First-principles data

Within r2SCAN, Ru3 Ti2 Y1 (110) (P4/mmm, #123) (6.6 Å film) is found to have a mean distance to the nearest neighbour of 2.616 Å, a distance between the film's outermost nuclei of 5.300 Å and a shortest distance between two atoms of 2.524 Å.
Within r2SCAN, Ca3 Cu4 Ga4 (001) (I-43m, #217) (11.1 Å film) is found to have a mean distance to the nearest neighbour of 2.548 Å, a distance between the film's outermost nuclei of 10.18 Å and a shortest distance between two atoms of 2.309 Å.
Al1 Ti5 Zn4 (101) (P4/mmm, #123) (8.3 Å film) was studied in r2SCAN, where its mean distance to the nearest neighbour equals 2.708 Å, its distance between the film's outermost nuclei equals 7.650 Å and its shortest distance between two atoms equals 2.624 Å.
The (10-11) surface of YScO3 (R-3) (9.1 Å film) was studied in HSE06, where its mean distance to the nearest neighbour equals 2.045 Å, its distance between the film's outermost nuclei equals 8.467 Å and its shortest distance between two atoms equals 1.936 Å.
Ba9 Ga4 (101) (I4/m, #87) (10.4 Å film) was studied in r2SCAN, where its mean distance to the nearest neighbour equals 3.408 Å, its distance between the film's outermost nuclei equals 9.113 Å and its shortest distance between two atoms equals 3.305 Å.
L12 FePd3 (311) (Pm-3m, #221) (5.8 Å film) was studied in r2SCAN, where its mean distance to the nearest neighbour equals 2.550 Å, its distance between the film's outermost nuclei equals 4.611 Å and its shortest distance between two atoms equals 2.449 Å.
Within PBEsol, Au1 K5 P2 (11-20) (R-3m, #166) (5.6 Å film) is found to have a mean distance to the nearest neighbour of 2.836 Å, a distance between the film's outermost nuclei of 3.464 Å and a shortest distance between two atoms of 2.364 Å.
Within r2SCAN, L10 PtHg (110) (12.6 Å film) is found to have a mean distance to the nearest neighbour of 2.827 Å, a distance between the film's outermost nuclei of 11.15 Å and a shortest distance between two atoms of 2.732 Å.
Within r2SCAN, B1 Mo4 Si1 (101) (P4/mcc, #124) (5.5 Å film) is found to have a mean distance to the nearest neighbour of 2.319 Å, a distance between the film's outermost nuclei of 4.374 Å and a shortest distance between two atoms of 2.103 Å.
Within r2SCAN, As1 Ni1 Sb1 (010) (Pmn2_1, #31) (9.8 Å film) is found to have a mean distance to the nearest neighbour of 2.375 Å, a distance between the film's outermost nuclei of 9.312 Å and a shortest distance between two atoms of 2.260 Å.
Ca6 F1 O5 (010) (C2/m, #12) (5.1 Å film) was studied in r2SCAN, where its mean distance to the nearest neighbour equals 2.349 Å, its distance between the film's outermost nuclei equals 3.494 Å and its shortest distance between two atoms equals 2.303 Å.
Within r2SCAN, O1 Si1 Ti3 (110) (Cmcm, #63) (11.9 Å film) is found to have a mean distance to the nearest neighbour of 2.154 Å, a distance between the film's outermost nuclei of 11.02 Å and a shortest distance between two atoms of 1.995 Å.